Computed values

| crystal | space group | system | theory | result |
|---|---|---|---|---|
| brookite (titania) | - | - | G0W0@r²SCAN, before the exciton | calculated band gap by G0W0, before the exciton 3.92 eV |
| Ca15Ga(BO3)(SeO3)15 | P1, No. 1 | - | r²SCANh | volume 13.9 Å³/atom |
| MgPd8Sb2(012) surface | Immm, No. 71 | - | r2SCAN | surface energy 1.31 J/m2 |
| GaAlN2 | Pmc21 | Be on Al's site | derived from HSE06, and from the study of a defect (r²SCAN, against HSE06's band edges, with one trapped carrier's self-interaction removed) | distance of the dopant's acceptor level from the nearer band edge 0.94 eV |